According to LDA, carbon disulfide (Pa$\bar{3}$, No. 205) has an energy relative to the Cmce phase of 1170 meV per atom.
According to r2SCAN+rVV10, CO2 (Pbcn) has an energy relative to the Cmce phase of 5.55 meV per atom.
According to SOGGA11, carbon diselenide (Pa$\bar{3}$, No. 205) (remark: doubtful: it includes the strain energy of another functional's geometry) has an energy relative to the Cmce phase of 887.4 meV per atom.
At the LDA level, cupric oxide (P4/nmm, No. 129) (remark: doubtful: it includes the strain energy of another functional's geometry) shows an energy relative to the Cmce phase of 46.01 meV per atom.
According to optB88-vdW, FeSi2 (P6/mmm) (remark: doubtful: it includes the strain energy of another functional's geometry) has an energy relative to the Cmce phase of 723.1 meV per atom.